monoclinic Ag5BiO4 (#14) by r²SCAN shifted to the HSE06 gap -> refractive index at 589 nm approximately along c* 2.84, index of refraction for b-polarized light (589 nm) 2.87, refractive index n at 7° from [100] (λ = 589 nm) 2.90
Na4TcO5 (P-1) by r²SCAN shifted to the HSE06 gap -> refractive index n for 589 nm light polarised at 18° to the c axis 1.75, refractive index at 589 nm nearly normal to the ac plane 2.25, refractive index n at 10° from [100] (λ = 589 nm) 3.15
ZnBe2Te3 (Cc) by r²SCAN shifted to the HSE06 gap -> refractive index n for 589 nm light polarised at 17° to the c axis 2.82, index of refraction for b-polarized light (589 nm) 2.84, refractive index n at 36° from [100] (λ = 589 nm) 2.84
orthorhombic ScNbPt2Sn2 (#31) by r²SCAN shifted to the HSE06 gap -> refractive index for 589 nm light polarised parallel to the a-axis 5.29, index of refraction for b-polarized light (589 nm) 5.30, refractive index along the c axis at 589 nm 5.54
monoclinic K3Sm2AcSe6 (#12) by r²SCAN+rVV10 shifted to the HSE06 gap -> refractive index n for 589 nm light polarised normal to (001) 2.28, index of refraction for b-polarized light (589 nm) 2.44, refractive index for 589 nm light polarised parallel to the a-axis 2.44
monoclinic Ca2AlMoO5 (#9) by r²SCAN+U shifted to the HSE06 gap -> refractive index nearly perpendicular to (100) at a wavelength of 589 nm 1.96, refractive index n for 589 nm light polarised at 5° to the c axis 2.06, index of refraction for b-polarized light (589 nm) 2.07
triclinic YAsSe4 (#2) by r²SCAN+rVV10 shifted to the HSE06 gap -> refractive index n for 589 nm light polarised at 29° to the c axis 2.91, refractive index at 589 nm for light polarized at 34° to b 3.27, refractive index n at 22° from [100] (λ = 589 nm) 3.32
monoclinic Ba3In2Sb4 (#15) by r²SCAN+rVV10 shifted to the HSE06 gap -> refractive index n for 589 nm light polarised at 42° to the c axis 3.88, refractive index n at 40° from [100] (λ = 589 nm) 4.36, index of refraction for b-polarized light (589 nm) 4.51
orthorhombic lithium disilicate (#60) by r²SCAN shifted to the HSE06 gap -> refractive index for 589 nm light polarised parallel to the a-axis 1.55, index of refraction for b-polarized light (589 nm) 1.55, refractive index along the c axis at 589 nm 1.56; vs expt.: Li2Si2O5 (phase not stated): refractive index = 1.55
trigonal Rb2LiAlH6 (#164) by r²SCAN shifted to the HSE06 gap -> refractive index perpendicular to the c axis at 589 nm 1.74, refractive index along the c axis at 589 nm 1.76
rhombohedral SrAg2PbCl6 (#148) by r²SCAN+rVV10 shifted to the HSE06 gap -> refractive index perpendicular to the c axis at 589 nm 1.90, refractive index along the c axis at 589 nm 1.93
Na2FeTcF8 (Cmmm) by r²SCAN+U shifted to the HSE06 gap -> refractive index for 589 nm light polarised parallel to the a-axis 1.55, index of refraction for b-polarized light (589 nm) 1.50, refractive index along the c axis at 589 nm 1.61
tetragonal Rb2TlTaSe4 (#121) by r²SCAN+rVV10 shifted to the HSE06 gap -> refractive index perpendicular to the c axis at 589 nm 2.35, refractive index along the c axis at 589 nm 2.68
monoclinic Rb2U3OsO12 (#12) by r²SCAN shifted to the HSE06 gap -> refractive index at 589 nm nearly normal to the ac plane 2.19, refractive index n for 589 nm light polarised at 4° to the c axis 2.22, refractive index nearly perpendicular to (100) at a wavelength of 589 nm 2.27
hexagonal MnAlCm3S7 (#173) by r²SCAN shifted to the HSE06 gap -> refractive index perpendicular to the c axis at 589 nm 2.67, refractive index along the c axis at 589 nm 2.69
triclinic ZrSe2Br2 (#2) by r²SCAN+rVV10 shifted to the HSE06 gap -> refractive index n for 589 nm light polarised at 44° to the c axis 2.66, refractive index n at 44° from [100] (λ = 589 nm) 2.73, refractive index at 589 nm for light polarized at 26° to b 2.76
RbLiHfSe3 (P21/m) by r²SCAN+rVV10 shifted to the HSE06 gap -> refractive index n at 19° from [100] (λ = 589 nm) 2.44, refractive index n for 589 nm light polarised at 40° to the c axis 2.68, index of refraction for b-polarized light (589 nm) 3.06
monoclinic Li2Ag2MgF6 (#12) by r²SCAN shifted to the HSE06 gap -> index of refraction for b-polarized light (589 nm) 1.57, refractive index n for 589 nm light polarised at 38° to the c axis 1.57, refractive index n at 19° from [100] (λ = 589 nm) 1.58
monoclinic PtGeF6 (#12) by r²SCAN+rVV10 shifted to the HSE06 gap -> refractive index n at 53° from [100] (λ = 589 nm) 1.60, index of refraction for b-polarized light (589 nm) 1.65, refractive index n for 589 nm light polarised at 33° to the c axis 1.68
Ba4Sr2La2Co4O15 (Cc) by r²SCAN+U shifted to the HSE06 gap -> refractive index n for 589 nm light polarised at 7° to the c axis 2.08, index of refraction for b-polarized light (589 nm) 2.13, refractive index nearly perpendicular to (100) at a wavelength of 589 nm 2.14
orthorhombic KErMo2O8 (#60) by r²SCAN shifted to the HSE06 gap -> refractive index for 589 nm light polarised parallel to the a-axis 2.00, index of refraction for b-polarized light (589 nm) 2.00, refractive index along the c axis at 589 nm 1.98; vs expt.: refractive index = 1.877 (at 589 nm)
triclinic C30H22Cl2N2O4Pt (#2) by r²SCAN+rVV10 shifted to the HSE06 gap -> refractive index n for 589 nm light polarised at 51° to the c axis 1.61, refractive index n for 589 nm light polarised at 40° to the c axis 1.99, refractive index n at 48° from [100] (λ = 589 nm) 2.08
orthorhombic C10H18N4O2 (#18) by r²SCAN+rVV10 shifted to the HSE06 gap -> refractive index for 589 nm light polarised parallel to the a-axis 1.64, index of refraction for b-polarized light (589 nm) 1.65, refractive index along the c axis at 589 nm 1.68
monoclinic Ag2Mg2SeO6 (#12) by r²SCAN shifted to the HSE06 gap -> refractive index n at 14° from [100] (λ = 589 nm) 1.96, refractive index n for 589 nm light polarised at 10° to the c axis 2.01, index of refraction for b-polarized light (589 nm) 2.01
orthorhombic gadolinium chloride (#63) by r²SCAN+rVV10 shifted to the HSE06 gap -> refractive index for 589 nm light polarised parallel to the a-axis 1.99, index of refraction for b-polarized light (589 nm) 1.90, refractive index along the c axis at 589 nm 1.95
rhombohedral KTlGa2Cl8 (#148) by r²SCAN+rVV10 shifted to the HSE06 gap -> refractive index perpendicular to the c axis at 589 nm 1.75, refractive index along the c axis at 589 nm 1.76
triclinic C22H18N4O2S2 (#2) by r²SCAN+rVV10 shifted to the HSE06 gap -> refractive index n at 46° from [100] (λ = 589 nm) 1.65, refractive index at 589 nm for light polarized at 33° to b 2.07, refractive index n for 589 nm light polarised at 43° to the c axis 2.19
trigonal NaGa3O2F6 (#164) by r²SCAN shifted to the HSE06 gap -> refractive index perpendicular to the c axis at 589 nm 1.53, refractive index along the c axis at 589 nm 1.47
monoclinic Ba6Bi3As (#14) by r²SCAN+rVV10 shifted to the HSE06 gap -> index of refraction for b-polarized light (589 nm) 3.68, refractive index nearly perpendicular to (100) at a wavelength of 589 nm 3.67, refractive index n for 589 nm light polarised at 5° to the c axis 3.90
C5H4Br2CuN (P21/c) by r²SCAN+rVV10 shifted to the HSE06 gap -> index of refraction for b-polarized light (589 nm) 1.80, refractive index nearly perpendicular to (100) at a wavelength of 589 nm 2.02, refractive index n for 589 nm light polarised at 4° to the c axis 2.12
monoclinic C14H14AgN5O2 (#13) by r²SCAN+rVV10 shifted to the HSE06 gap -> refractive index n at 45° from [100] (λ = 589 nm) 1.62, index of refraction for b-polarized light (589 nm) 1.90, refractive index n for 589 nm light polarised at 34° to the c axis 2.34
monoclinic RbCuRhCl6 (#5) by r²SCAN+rVV10 shifted to the HSE06 gap -> refractive index n for 589 nm light polarised at 14° to the c axis 1.85, refractive index n at 17° from [100] (λ = 589 nm) 2.03, index of refraction for b-polarized light (589 nm) 2.05